ωB97M-V/SMD//B3LYP-D4 predicts that Si–As bond breaking in the As-doped Si model cluster SiF$_3$–AsH$_2$ by HF$_2$⁻ in water (3 further explicit waters, etchant at 1 mol/L, associative path) (remark: this method missed its lab check) has a free-energy difference at 25 °C (first intermediate, an adduct, minus separated reactants) of -8.8 kJ mol⁻¹, a Gibbs free energy of TS2 (Si–F bond formation with H transfer) relative to the separated reactants at 25 °C of 10.9 kJ mol⁻¹, a relative free energy at 25 °C of the adduct formed as the second intermediate, with the sum of the isolated reactants set to zero of -6.0 kJ mol⁻¹, a Gibbs energy ΔG at 25 °C of the third TS referenced to the separated reactants (Si–As bond rupture accompanied by 2 hydrogen transfers) of 3.7 kJ mol⁻¹ and a Gibbs free energy of the product complex relative to the separated reactants at 25 °C of -122.3 kJ mol⁻¹.
ωB97M-V/SMD//B3LYP-D4 predicts that the Si-N cleavage reaction in the SiN_x wet etch by aqueous H$_3$PO$_4$ (model cluster Si(NHSiH$_3$)$_2$(OH)-NHSiH$_3$) (3 further explicit waters, etchant at 1 mol/L, associative path) (remark: this method missed its lab check) has a free-energy difference at 25 °C (first intermediate, an adduct, minus separated reactants) of 6.8 kJ mol⁻¹, a relative free energy at 25 °C of the adduct formed as the second intermediate, with the sum of the isolated reactants set to zero of 3.6 kJ mol⁻¹ and a ΔG$_{TS2}$ relative to the free reactants (Si-N breaking, T = 25 °C) of 9.9 kJ mol⁻¹.
ωB97M-V/SMD//B3LYP-D4 gives the aqueous cleavage of the Ga-O bond of Ga(OH)2(H2O)-OSn(OH)3 (a cluster model of an oxide of In, Ga, Zn or Sn, such as IGZO or ITO) by HF2⁻ (3 further explicit waters, etchant at 1 mol/L, a path on which the metal first binds the new group) (remark: this method missed its lab check; includes the metal's uptake of water; the metal may hold too few waters; forms with a further bridge, which can be much lower, were left out) a ΔG of the first intermediate (bond unbroken, new non-aqua ligand on the metal) vs. separated reactants at 25 °C of -88.7 kJ mol⁻¹, a Gibbs free energy of TS2 (Ga–F bond formation with H transfer) relative to the separated reactants at 25 °C of -82.9 kJ mol⁻¹, a ΔG(IM2) relative to isolated reactants (bond unbroken, new metal-bound group other than H₂O, T = 25 °C) of -113.4 kJ mol⁻¹ and a Gibbs free energy change from the isolated reactants to transition state 3 (gallium–oxygen bond scission) at 25 °C of -77.0 kJ mol⁻¹.
LC-ωPBE-D3(BJ)/SMD//B3LYP-D4 gives H$_3$PO$_4$-mediated hydrolytic cleavage of the Si–F bond of Si(OH)$_3$-F in water (3 further explicit waters, etchant at 1 mol/L, associative path) (remark: this method missed its lab check) a free-energy difference at 25 °C (first intermediate, an adduct, minus separated reactants) of 39.6 kJ mol⁻¹ and a Gibbs free energy of the product complex relative to the separated reactants at 25 °C of 28.7 kJ mol⁻¹.
PBE0-D3(BJ)/SMD//B3LYP-D4 gives the aqueous cleavage of the Si-O bond of SiF3-OSiF3 (a cluster model of SiO2) by HF2⁻ (3 further explicit waters, etchant at 1 mol/L, associative path) (remark: this method missed its lab check) a free-energy difference at 25 °C (first intermediate, an adduct, minus separated reactants) of -30.1 kJ mol⁻¹, a Gibbs free energy of TS2 (Si–F bond formation with H transfer) relative to the separated reactants at 25 °C of -20.2 kJ mol⁻¹, a relative free energy at 25 °C of the adduct formed as the second intermediate, with the sum of the isolated reactants set to zero of -47.6 kJ mol⁻¹, a Gibbs energy ΔG at 25 °C of transition state 3 (silicon–oxygen bond cleavage accompanied by hydrogen transfer) referenced to infinitely separated reactants of -36.4 kJ mol⁻¹ and a Gibbs free energy of the product complex relative to the separated reactants at 25 °C of -54.8 kJ mol⁻¹.
PBE0-D3(BJ)/SMD//B3LYP-D4 predicts that the aqueous reaction Si(OH)F$_2$-OH + HF (Si-O bond cleavage) (3 further explicit waters, etchant at 1 mol/L, associative path) (remark: this method missed its lab check) has a free-energy difference at 25 °C (first intermediate, an adduct, minus separated reactants) of 13.3 kJ mol⁻¹, a relative free energy at 25 °C of the adduct formed as the second intermediate, with the sum of the isolated reactants set to zero of 13.0 kJ mol⁻¹ and a Gibbs free energy of the product complex relative to the separated reactants at 25 °C of 12.4 kJ mol⁻¹.
LC-ωPBE-D3(BJ)/SMD//B3LYP-D4 gives the Si(OH)-NH + H$_3$PO$_4$ reaction (aq, Si–N cleavage, corner site of the Si$_4$(NH)$_6$ cage model of silicon nitride, other corners bearing H) (3 further explicit waters, etchant at 1 mol/L, associative path) (remark: this method missed its lab check) a free-energy difference at 25 °C (first intermediate, an adduct, minus separated reactants) of -37.6 kJ mol⁻¹, a relative free energy at 25 °C of the adduct formed as the second intermediate, with the sum of the isolated reactants set to zero of -41.2 kJ mol⁻¹, a relative free energy of the second transition structure (H transfer) at 25 °C, with the sum of the isolated reactants set to zero of -42.0 kJ mol⁻¹ and a G$_{rel}$ of the 3rd intermediate (adduct, T = 25 °C, zero at isolated reactants) of -46.6 kJ mol⁻¹.
ωB97M-V/C-PCM//B3LYP-D4 gives aqueous-phase scission of the silicon–oxygen bond in Si(OH)F$_2$-OSiH$_3$ (a molecular model for SiO$_2$) by the H$_2$F$_3$⁻ ion (3 further explicit waters, etchant at 1 mol/L, associative path) (remark: this method missed its lab check) a free-energy difference at 25 °C (first intermediate, an adduct, minus separated reactants) of 4.9 kJ mol⁻¹.